Calculations on LiNa$_{5}$TePo$_{2}$ (space group Imm2) with optB86b-vdW yield a theoretical band gap of 1.60 eV. With r2SCAN, we obtain for In$_{2}$Zn$_{3}$Se$_{6}$ (space group R3) an electron effective mass of 0.14 m_e. Calculations on SnCu$_{2}$GeP$_{4}$ (space group I-4) with WC (remark: doubtful: it includes the strain energy of another functional's geometry) yield a formation energy of -0.04 eV/atom. With SevenNet-0 (machine-learned potential), we obtain for VB$_{2}$ (space group R-3m) (under uniaxial strain of +1.6% in the [0001] direction) an energy relative to the unstrained cell of 2.165 meV/atom and a uniaxial stress, positive in tension of 5.005 GPa.